Calculated properties

Al5 Ga4 Zn1 (P-1), Sn_Ga (site 2 of 2), 1 in 20 by MACE-MPA-0 (machine-learned potential) (remark: doubtful) -> substitution energy 0.48 eV
As1 Cd1 P1 Sn1 (P1), Se_P, 1 in 10 by hybrid DFT (HSE06) (remark: doubtful: it includes the strain energy of another functional's geometry) -> substitution energy -0.04 eV